First-principles data

r2SCAN+SOC run on cesium metaphosphate (space group Pnma, orthorhombic), conduction electrons finished: Seebeck coefficient at 300 K (doping 1e+18 per cm³) = -399 μV/K, Seebeck coefficient at 300 K (doping 1e+19 per cm³) = -209 μV/K, Seebeck coefficient at 300 K (doping 1e+20 per cm³) = -66 μV/K
HSE06+SOC run on omeiite (OsAs2), hole carriers finished: Seebeck coefficient at 300 K (doping 1e+18 per cm³) = 613 μV/K, Seebeck coefficient at 300 K (doping 1e+19 per cm³) = 415 μV/K, Seebeck coefficient at 300 K (doping 1e+20 per cm³) = 227 μV/K, Seebeck coefficient at 300 K (doping 1e+21 per cm³) = 80 μV/K
r2SCAN+SOC run on Zr3Pt4Sb4 (space group I-42m, tetragonal), hole carriers (remark: The undoped crystal's own electrons and holes change the coefficient by 10 μV/K or more up to 10¹⁸ per cm³ at 900 K, and the second set's often at heavier doping and lower temperature too. Those values hang on the gap, and on giving electrons and holes the same relaxation time. HSE06 gives these bands a gap of 1.31 eV) finished: Seebeck coefficient at 300 K (doping 1e+18 per cm³) = 518 μV/K, Seebeck coefficient at 300 K (doping 1e+19 per cm³) = 329 μV/K, Seebeck coefficient at 300 K (doping 1e+20 per cm³) = 178 μV/K, Seebeck coefficient at 300 K (doping 1e+21 per cm³) = 60 μV/K
HSE06+SOC run on BaSb2B4O12 (space group C2/c), electrons finished: Seebeck coefficient at 300 K (doping 1e+18 per cm³) = -442 μV/K, Seebeck coefficient at 300 K (doping 1e+19 per cm³) = -248 μV/K, Seebeck coefficient at 300 K (doping 1e+20 per cm³) = -91 μV/K, Seebeck coefficient at 300 K (doping 1e+21 per cm³) = -12 μV/K
HSE06+SOC run on trigonal magnesium bismuthide, hole carriers finished: Seebeck coefficient at 300 K (doping 1e+18 per cm³) = -35 μV/K, Seebeck coefficient at 300 K (doping 1e+19 per cm³) = -35 μV/K, Seebeck coefficient at 300 K (doping 1e+20 per cm³) = -31 μV/K, Seebeck coefficient at 300 K (doping 1e+21 per cm³) = 22 μV/K
r2SCAN+SOC run on FeSi4P4 (space group P1), electrons (remark: The undoped crystal's own electrons and holes change the coefficient by 10 μV/K or more up to 10¹⁸ per cm³ at 900 K, and the second set's often at heavier doping and lower temperature too. Those values hang on the gap, and on giving electrons and holes the same relaxation time. r2SCAN usually makes a gap too narrow. HSE06 gives these bands a gap of 1.76 eV) finished: Seebeck coefficient at 300 K (doping 1e+18 per cm³) = -548 μV/K, Seebeck coefficient at 300 K (doping 1e+19 per cm³) = -352 μV/K, Seebeck coefficient at 300 K (doping 1e+20 per cm³) = -171 μV/K, Seebeck coefficient at 300 K (doping 1e+21 per cm³) = -51 μV/K
HSE06+SOC run on Ca2GeO4 (space group Pnma), holes finished: Seebeck coefficient at 300 K (doping 1e+18 per cm³) = 717 μV/K, Seebeck coefficient at 300 K (doping 1e+19 per cm³) = 518 μV/K, Seebeck coefficient at 300 K (doping 1e+20 per cm³) = 321 μV/K, Seebeck coefficient at 300 K (doping 1e+21 per cm³) = 131 μV/K
HSE06+SOC run on Ba2SrCaTe4 (space group P2/m), holes finished: Seebeck coefficient at 300 K (doping 1e+18 per cm³) = 450 μV/K, Seebeck coefficient at 300 K (doping 1e+19 per cm³) = 261 μV/K, Seebeck coefficient at 300 K (doping 1e+20 per cm³) = 103 μV/K, Seebeck coefficient at 300 K (doping 1e+21 per cm³) = 29 μV/K
HSE06+SOC run on Ba3Sb2P (space group P-62m, hexagonal), conduction electrons finished: Seebeck coefficient at 300 K (doping 1e+18 per cm³) = -433 μV/K, Seebeck coefficient at 300 K (doping 1e+19 per cm³) = -244 μV/K, Seebeck coefficient at 300 K (doping 1e+20 per cm³) = -108 μV/K, Seebeck coefficient at 300 K (doping 1e+21 per cm³) = -23 μV/K
r2SCAN+SOC run on NbPtGa (space group F-43m, cubic), hole carriers (remark: The undoped crystal's own electrons and holes change the coefficient by 10 μV/K or more up to 10¹⁸ per cm³ at 600 K and up to 10¹⁹ at 900 K, and the second set's often at heavier doping and lower temperature too. Those values hang on the gap, and on giving electrons and holes the same relaxation time. HSE06 gives these bands a gap of 0.92 eV) finished: Seebeck coefficient at 300 K (doping 1e+18 per cm³) = 460 μV/K, Seebeck coefficient at 300 K (doping 1e+19 per cm³) = 278 μV/K, Seebeck coefficient at 300 K (doping 1e+20 per cm³) = 163 μV/K, Seebeck coefficient at 300 K (doping 1e+21 per cm³) = 59 μV/K
HSE06+SOC run on wurtzite ZnS (space group P63mc), electrons finished: Seebeck coefficient at 300 K (doping 1e+20 per cm³) = -31 μV/K
r2SCAN+SOC run on FeRuTe4 (space group P2/m, monoclinic), hole carriers (remark: The undoped crystal's own electrons and holes change the coefficient by 10 μV/K or more up to 10¹⁹ per cm³ at 600 K and up to 10²⁰ at 900 K, and the second set's often at heavier doping and lower temperature too. Those values hang on the gap, and on giving electrons and holes the same relaxation time. r2SCAN usually makes a gap too narrow) finished: Seebeck coefficient at 300 K (doping 1e+18 per cm³) = 442 μV/K, Seebeck coefficient at 300 K (doping 1e+19 per cm³) = 249 μV/K, Seebeck coefficient at 300 K (doping 1e+20 per cm³) = 93 μV/K, Seebeck coefficient at 300 K (doping 1e+21 per cm³) = 34 μV/K
HSE06+SOC run on disodium phosphite (space group P21/c, monoclinic), conduction electrons finished: Seebeck coefficient at 300 K (doping 1e+18 per cm³) = -594 μV/K, Seebeck coefficient at 300 K (doping 1e+19 per cm³) = -396 μV/K, Seebeck coefficient at 300 K (doping 1e+20 per cm³) = -203 μV/K, Seebeck coefficient at 300 K (doping 1e+21 per cm³) = -52 μV/K
HSE06+SOC run on Ag2Ga2GeO6 (space group C2/m, monoclinic), conduction electrons finished: Seebeck coefficient at 300 K (doping 1e+18 per cm³) = -378 μV/K, Seebeck coefficient at 300 K (doping 1e+19 per cm³) = -190 μV/K, Seebeck coefficient at 300 K (doping 1e+20 per cm³) = -57 μV/K
r2SCAN+SOC run on Sr2GeS4 (space group P21/m, monoclinic), conduction electrons finished: Seebeck coefficient at 300 K (doping 1e+18 per cm³) = -534 μV/K, Seebeck coefficient at 300 K (doping 1e+19 per cm³) = -340 μV/K, Seebeck coefficient at 300 K (doping 1e+20 per cm³) = -168 μV/K, Seebeck coefficient at 300 K (doping 1e+21 per cm³) = -46 μV/K
r2SCAN+SOC run on aluminate sodalite Sr4Al6O12Se, hole carriers (remark: The holes are so heavy that they may hop rather than move in bands, which the calculation assumes) finished: Seebeck coefficient at 300 K (doping 1e+18 per cm³) = 783 μV/K, Seebeck coefficient at 300 K (doping 1e+19 per cm³) = 584 μV/K, Seebeck coefficient at 300 K (doping 1e+20 per cm³) = 385 μV/K, Seebeck coefficient at 300 K (doping 1e+21 per cm³) = 179 μV/K
r2SCAN+SOC run on rubidium hexafluoroscandate (space group Fm-3m, cubic), conduction electrons finished: Seebeck coefficient at 300 K (doping 1e+18 per cm³) = -412 μV/K, Seebeck coefficient at 300 K (doping 1e+19 per cm³) = -221 μV/K, Seebeck coefficient at 300 K (doping 1e+20 per cm³) = -73 μV/K
r2SCAN+SOC run on potassium diselenide (space group P-62m, hexagonal), hole carriers (remark: The undoped crystal's own electrons and holes change the coefficient by 10 μV/K or more up to 10¹⁹ per cm³ at 900 K, and the second set's often at heavier doping and lower temperature too. Those values, of which some even have their sign reversed, hang on the gap, and on giving electrons and holes the same relaxation time. r2SCAN usually makes a gap too narrow. HSE06 gives these bands a gap of 1.54 eV) finished: Seebeck coefficient at 300 K (doping 1e+18 per cm³) = 564 μV/K, Seebeck coefficient at 300 K (doping 1e+19 per cm³) = 366 μV/K, Seebeck coefficient at 300 K (doping 1e+20 per cm³) = 181 μV/K, Seebeck coefficient at 300 K (doping 1e+21 per cm³) = 60 μV/K
HSE06+SOC run on ytterbium(II) iodide (space group P-3m1, trigonal), conduction electrons finished: Seebeck coefficient at 300 K (doping 1e+18 per cm³) = -556 μV/K, Seebeck coefficient at 300 K (doping 1e+19 per cm³) = -359 μV/K, Seebeck coefficient at 300 K (doping 1e+20 per cm³) = -174 μV/K, Seebeck coefficient at 300 K (doping 1e+21 per cm³) = -55 μV/K
HSE run on TlErS2 (space group R-3m, rhombohedral), hole carriers finished: Seebeck coefficient at 300 K (doping 1e+18 per cm³) = 369 μV/K, Seebeck coefficient at 300 K (doping 1e+19 per cm³) = 182 μV/K, Seebeck coefficient at 300 K (doping 1e+20 per cm³) = 55 μV/K
HSE06+SOC run on InSbSe (space group Cm, monoclinic), conduction electrons finished: Seebeck coefficient at 300 K (doping 1e+18 per cm³) = -329 μV/K, Seebeck coefficient at 300 K (doping 1e+19 per cm³) = -147 μV/K, Seebeck coefficient at 300 K (doping 1e+20 per cm³) = -46 μV/K
HSE06+SOC run on chalcopyrite CuBSe2, hole carriers finished: Seebeck coefficient at 300 K (doping 1e+18 per cm³) = 405 μV/K, Seebeck coefficient at 300 K (doping 1e+19 per cm³) = 220 μV/K, Seebeck coefficient at 300 K (doping 1e+20 per cm³) = 96 μV/K, Seebeck coefficient at 300 K (doping 1e+21 per cm³) = 52 μV/K
r2SCAN+SOC run on tetragonal CsAuI3 perovskite, hole carriers (remark: The undoped crystal's own electrons and holes change the coefficient by 10 μV/K or more up to 10¹⁹ per cm³ at 600 K and up to 10¹⁹ at 900 K, and the second set's often at heavier doping and lower temperature too. Those values, of which some even have their sign reversed, hang on the gap, and on giving electrons and holes the same relaxation time. r2SCAN usually makes a gap too narrow. HSE06 gives these bands a gap of 0.73 eV) finished: Seebeck coefficient at 300 K (doping 1e+18 per cm³) = 500 μV/K, Seebeck coefficient at 300 K (doping 1e+19 per cm³) = 304 μV/K, Seebeck coefficient at 300 K (doping 1e+20 per cm³) = 126 μV/K, Seebeck coefficient at 300 K (doping 1e+21 per cm³) = 26 μV/K
r2SCAN+SOC run on NdAuGe (space group P63mc, hexagonal), hole carriers (remark: The undoped crystal's own electrons and holes change the coefficient by 10 μV/K or more up to 10²⁰ per cm³ at 300 K, up to 10²¹ at 600 K and up to 10²¹ at 900 K, and the second set's often at heavier doping and lower temperature too. Those values, of which some even have their sign reversed, hang on the overlap, and on giving electrons and holes the same relaxation time. r2SCAN can close a real gap) finished: Seebeck coefficient at 300 K (doping 1e+18 per cm³) = -9 μV/K, Seebeck coefficient at 300 K (doping 1e+19 per cm³) = -9 μV/K, Seebeck coefficient at 300 K (doping 1e+20 per cm³) = -8 μV/K, Seebeck coefficient at 300 K (doping 1e+21 per cm³) = 7 μV/K